## MgCo2Al3 [P4/mmm]
HSEsol results
DOS within ~0.2 eV of E_F: 0.273 states/eV per atom

## TiPt2S2Se4 [P3m1]
rVV10 results
average volume per atom: 21.4 Å3/atom

## orthorhombic MgMn₂Se₂Te [Imm2, no. 44], lattice parameters set to MgZn₂Se₂Te values
TM results
largest local spin magnetic moment μ_spin: 4.348 Bohr magnetons

## trigonal cadmium mercury zinc oxide Cd₂HgZn₃O₆ [P3m1, no. 156]
HSE06 results
calculated bandgap: 0.56 eV

## orthorhombic intermetallic AuZn [Pmma, no. 51], lattice parameters set to AuAg values
LDA results
DOS within ~0.4 eV of E_F: 0.321 states/eV per atom

## HfTiMo2 [Fm-3m]
r2SCAN results
remark: doubtful
electron-phonon coupling strength λ: 1.842
mean free path of electrons at 300 K: 1.560 nm

## tetragonal intermetallic MgZr₂Ga [P4/mmm, no. 123]
MS2 results
formation energy: -0.29 eV atom⁻¹

## tetragonal niobium titanium carbide NbTiC [P4/nmm, no. 129]
r2SCAN results
remark: doubtful
ρ(300 K): 40.3 uOhm cm

## tetragonal intermetallic Ti₄WNi₃ [P4/mmm, no. 123]
PBEsol results
minimum optical phonon frequency ω_min at the Γ point (imaginary modes negative): 67.52 cm⁻¹

## tetragonal intermetallic LaHfRh₂ [P4/mmm, no. 123]
SG4 results
formation energy: -0.72 eV atom⁻¹

## trigonal vanadium tantalum niobium carbide VTa₃Nb₂C₃ [P3m1, no. 156]
PET-OMat-S (machine-learned potential) results
formation energy: -0.55 eV atom⁻¹

## 1T-VSe2 [P-3m1], +0.8% biaxial strain in the (0001) plane
MN15-L results
DOS within ~0.2 eV of E_F: 0.467 states/eV per atom
average Fermi velocity: 1.850 10⁵ m/s
spin polarization near the Fermi level: 84.27 %
largest local spin magnetic moment μ_spin: 1.639 Bohr magnetons

## rhombohedral sodium barium phosphide Na₄BaP₂ [R3̄m, no. 166]
evGW@r2SCAN results
calculated minimum direct energy gap: 1.811 eV

## orthorhombic Hf₂SSeTe₂ [Imm2, no. 44]
PBEsol results
formation energy: -0.94 eV atom⁻¹

## monoclinic In₄NSbPAs [Cm, no. 8], uniaxial strain ε = +0.75% along [010]
r2SCAN results
energy difference ΔE with respect to the unstrained lattice: 0.365 meV/atom
uniaxial stress (tension positive): 0.619 GPa

## tetragonal ordered MgSe₀.₄Te₀.₆ [I4̄m2, no. 119]
r2SCAN+D4 results
remark: without LO-TO splitting
highest optical phonon frequency at Γ: 306 cm⁻¹